Calculated properties

TaW2SnSe3S5 (P3m1), neutral Se vacancy (next to 3 Ta), 48-atom cell
functional: PBE+D3(BJ)
average nearest-neighbor outward relaxation at the defect site: 0.160 angstrom
max. displacement of host atoms: 0.371 angstrom

Sr₃AsBr₃ (Pm3̄m), neutral arsenic vacancy, 28-atom cell
functional: r²SCAN
average nearest-neighbor outward relaxation at the defect site: 0.073 angstrom
max. displacement of host atoms: 0.073 angstrom